Simulation summary

r2SCAN gives the (101) surface of VCr2Mn3 (P4/mmm) (8.0 Å film) a mean nearest-neighbor separation of 2.295 Å, an extent of the slab's atomic coordinates along the surface normal of 6.897 Å and a minimum distance between any two atoms of 2.136 Å. r2SCAN predicts that substitutional Nb (site 2 of 3) in open-framework elemental silicon (Si24) (Cmcm, #63) (1 in 36) has an a of 3.825 Å, a lattice parameter b of 10.75 Å, a c of 12.80 Å, a mean dopant–neighbour distance over the 4 closest atoms of 2.535 Å and a volume change per atom of 1.075 %. r2SCAN+rVV10 predicts that a neutral Ni vacancy in Ca2MgNi2 (P4/mbm) (30-atom cell, from the pure elements) has an E_f of 0.11 eV. r2SCAN predicts that Ru substituting for In (site 1 of 4) in In2AlP2As (P3m1) (1 in 16) (remark: doubtful) has a net spin magnetic moment per cell of 1 μ_B and a highest spin magnetic moment among all atomic sites of 0.455 μ_B. PBEsol gives Fe₅Ga₃ (Cmmm, #65) a net magnetic moment μ of 1.22 μ_B/atom. PBEsol predicts that CrAlF₆(112̄0) (R3̄, #148) (7.4 Å film) has a net magnetic moment μ of 0.38 μ_B/atom. OFR2 gives La₃Cu₂ (I4/mmm, #139) a D(E) averaged from about 0.2 eV below to about 0.2 eV above EF of 1.131 states/eV per atom. PBEsol predicts that Y₆CuSe₃S₂(010) (C2/m, #12) (5.9 Å film) has a workfunction of 2.96 eV.